DFT results

When LaMoN₂ (space group No. 123) is calculated with DFT (r2SCAN), the electronic DOS in a window of about ±0.2 eV centered on the Fermi energy is 0.317 states/eV per atom, the average v_F is 6.938 10⁵ m/s, the Drude ħω_p (rms average over x, y and z) is 5.379 eV, the Drude plasma frequency for light polarized in the basal plane is 6.044 eV, the bare c-axis plasma frequency ω_p,c is 3.708 eV and the ρ × λ (directional average) is 12.09 10⁻¹⁶ Ω m².

When VCuAl2 (space group P4/mmm) (on the lattice of VPtAl2) is calculated with hybrid DFT (HSE06), the electronic DOS in a window of about ±0.2 eV centered on the Fermi energy is 0.247 states/eV per atom and the average v_F is 5.112 10⁵ m/s.

When Lu2AsTe (space group R3m) is calculated with SCAN+rVV10, the electronic DOS in a window of about ±0.2 eV centered on the Fermi energy is 0.430 states/eV per atom and the average v_F is 4.472 10⁵ m/s.

We ran hybrid DFT (HSE06) on Ti₃Bi (space group No. 223) and found that its electronic DOS in a window of about ±0.2 eV centered on the Fermi energy is 1.079 states/eV per atom.

When Pb₃Ge₇ (space group No. 160) (fixed Sn₃Ge₇ cell) is calculated with DFT (r2SCAN), the electronic DOS in a window of about ±0.2 eV centered on the Fermi energy is 0.182 states/eV per atom.

We ran WC on ZrVSi (space group No. 129) and found that its electronic DOS in a window of about ±0.2 eV centered on the Fermi energy is 0.493 states/eV per atom.

When ZrAuZn2 (space group P4/mmm) is calculated with optB88-vdW, the electronic DOS in a window of about ±0.2 eV centered on the Fermi energy is 0.805 states/eV per atom and the average v_F is 4.371 10⁵ m/s.

We ran DFT (PBEsol) on SrMgZnGa2 (space group I-4m2) and found that its electronic DOS in a window of about ±0.2 eV centered on the Fermi energy is 0.420 states/eV per atom.

We ran DFT (PBEsol) on BaSr₂Zn (space group No. 123) and found that its electronic DOS in a window of about ±0.2 eV centered on the Fermi energy is 1.175 states/eV per atom, its average v_F is 3.085 10⁵ m/s, its Hill-averaged shear modulus G_H is 10.60 GPa, its aggregate Young's modulus Y (VRH) is 25.92 GPa, its elastic stiffness constant C11 is 35.73 GPa and its elastic stiffness constant C12 is 3.74 GPa.

When Lu4C2SbAs (space group P-6m2) is calculated with DFT (r2SCAN), the electronic DOS in a window of about ±0.2 eV centered on the Fermi energy is 0.248 states/eV per atom.

When Ti₂TaNb₃ (space group No. 156) is calculated with hybrid DFT (HSE06), the electronic DOS in a window of about ±0.2 eV centered on the Fermi energy is 1.092 states/eV per atom.

We ran DFT (PBEsol) on MgCd₂Zn (space group No. 225) and found that its electronic DOS in a window of about ±0.2 eV centered on the Fermi energy is 0.317 states/eV per atom and its average v_F is 14.19 10⁵ m/s.

We ran LDA (VWN) on D019 Mn₃Ge (-0.75% [0001] uniaxial strain) and found that its electronic DOS in a window of about ±0.2 eV centered on the Fermi energy is 1.587 states/eV per atom, its spin polarisation near the Fermi level is -21.16 % and its largest atomic spin magnetic moment is 2.153 Bohr magnetons. As measured, unstrained Mn3Ge (hexagonal, P63/mmc) has an ordered moment of 2 μB (for Mn, neutron diffraction).

When PtAlF6 (space group C2/m) is calculated with vdW-DF-cx, the electronic DOS in a window of about ±0.2 eV centered on the Fermi energy is 0.679 states/eV per atom.

When CaYB4 (space group P6/mmm) is calculated with hybrid DFT (HSE06), the electronic DOS in a window of about ±0.2 eV centered on the Fermi energy is 0.172 states/eV per atom, the Hill-averaged shear modulus G_H is 132.9 GPa, the aggregate Young's modulus Y (VRH) is 305.3 GPa, the elastic stiffness constant C11 is 339.7 GPa, the elastic stiffness constant C12 is 51.79 GPa and the elastic stiffness constant C13 is 50.30 GPa.

We ran MS-B86bl on HfMnAu₄ (space group No. 123) (pressurized to 8 GPa) and found that its electronic DOS in a window of about ±0.2 eV centered on the Fermi energy is 0.359 states/eV per atom, its spin polarisation near the Fermi level is 18.98 % and its largest atomic spin magnetic moment is 4.064 Bohr magnetons.

We ran DFT (LDA) on V₄CrFe (space group No. 123) and found that its electronic DOS in a window of about ±0.2 eV centered on the Fermi energy is 0.642 states/eV per atom.

When SrCa₂Cu (space group No. 99) is calculated with DFT (LDA), the electronic DOS in a window of about ±0.2 eV centered on the Fermi energy is 0.916 states/eV per atom and the average v_F is 3.258 10⁵ m/s.

When Cu₃Rh (space group No. 194) is calculated with WC, the electronic DOS in a window of about ±0.2 eV centered on the Fermi energy is 0.851 states/eV per atom.

When InTiAl2Sb4 (space group I-4) is calculated with r²SCAN+SOC (remark: doubtful), the electronic DOS in a window of about ±0.2 eV centered on the Fermi energy is 0.228 states/eV per atom.

When AgAl₄ (space group No. 166) (-1% [112̄0] uniaxial strain) is calculated with DFT (r2SCAN), the electronic DOS in a window of about ±0.2 eV centered on the Fermi energy is 0.295 states/eV per atom, the strain-induced change in total energy is 0.484 meV atom⁻¹ and the uniaxial stress (+ tensile, − compressive) is -0.878 GPa.

We ran DFT (PBEsol) on titanium(III) oxide (space group No. 71) and found that its electronic DOS in a window of about ±0.2 eV centered on the Fermi energy is 0.475 states/eV per atom, its Drude ħω_p (rms average over x, y and z) is 4.825 eV and its ρ × λ (directional average) is 9.809 10⁻¹⁶ Ω m².

When Cd₄Bi (space group No. 164) is calculated with BEEF-vdW, the electronic DOS in a window of about ±0.2 eV centered on the Fermi energy is 0.419 states/eV per atom.

We ran TPSS on Co₃Si (space group No. 221) and found that its electronic DOS in a window of about ±0.2 eV centered on the Fermi energy is 1.368 states/eV per atom, its average v_F is 1.686 10⁵ m/s, its spin polarisation near the Fermi level is -70.10 % and its largest atomic spin magnetic moment is 1.062 Bohr magnetons.